| Crystal | Symmetry | Functional | Result |
|---|---|---|---|
| Cs2NpBr6 | #225 | r2SCAN+rVV10 | shortest Np–Br bond length 2.76 angstrom; shortest Cs–Br bond length 3.88 angstrom |
| Cs2GaTiCl6 | #71 | r2SCAN+U+rVV10 | avg. Bader charge (Cs) 0.89 e; avg. Bader charge (Ga) 0.79 e; avg. Bader charge (Ti) 1.91 e; avg. Bader charge (Cl) -0.75 e |
| GdIn3 | #221 | r2SCAN | n(In 5p) per atom summed over filled states 1.9; centroid of the occupied In 5p PDOS (E_F = 0) -3.03 eV |
| CuIn3Sb2Te2 | #115 | r2SCAN+rVV10 | stiffness matrix element C11 82.9 GPa; stiffness matrix element C12 23.4 GPa; stiffness matrix element C13 39.6 GPa; stiffness matrix element C33 66.2 GPa; stiffness matrix element C44 28.8 GPa; stiffness matrix element C66 14.1 GPa |
| Mg14AlSn | #38 | r2SCAN | R(450 nm) 89 %; R(550 nm) 88 %; R(633 nm) 88 %; R(650 nm) 88 % |
| BaHf4Te8 | #166 | r2SCAN+rVV10 | cell volume per atom 35.4 Å3/atom |
| Na3PaF7 | #8 | r2SCAN | shortest Pa–F bond length 2.21 angstrom; shortest Na–F bond length 2.26 angstrom |
| TbPt4In | F-43m | r2SCAN | density of states at the Fermi level with spin-orbit coupling 0.54 per eV per atom |